First-principles data

| Formula | Space group | Case | Theory | Result |
|---|---|---|---|---|
| NaCuNiF6 | R3 | transition: Curie | PBE+U linear response, mean field | mean-field Curie temperature from linear-response theory 743 K |
| HgFe2Se4 | I-4 | transition: Curie | r²SCAN linear response | mean-field Curie temperature from linear-response theory 1266 K; linear-response Curie–Weiss temperature ΘCW -1246 K; width of the magnon spectrum calculated by linear response 170 meV |
| Sr2CrRuO6 | Cmc21 | transition: Curie | r²SCAN linear response, mean field | mean-field Curie temperature from linear-response theory 1051 K |
| Fe3O4 (ferroferric oxide) | Imma | transition: Curie | r²SCAN+U linear response | mean-field Curie temperature from linear-response theory 857 K; linear-response Curie–Weiss temperature ΘCW -704 K; width of the magnon spectrum calculated by linear response 125 meV; linear-response spin-wave stiffness constant 586 meV Å² |
| MnInBi2 | I-42d | transition: Curie | r²SCAN linear response | mean-field Curie temperature from linear-response theory 793 K; linear-response Curie–Weiss temperature ΘCW 793 K; width of the magnon spectrum calculated by linear response 172 meV |
| Na3Fe2O4 | C2221 | transition: Curie | r²SCAN linear response, mean field | mean-field Curie temperature from linear-response theory 714 K |
| HfMnNi2 | Fm-3m | transition: Curie | r²SCAN linear response | mean-field Curie temperature from linear-response theory 444 K; linear-response Curie–Weiss temperature ΘCW 444 K; width of the magnon spectrum calculated by linear response 72 meV |
| Co4NiPt | P-6 | transition: Curie | PBE linear response, mean field | mean-field Curie temperature from linear-response theory 1856 K |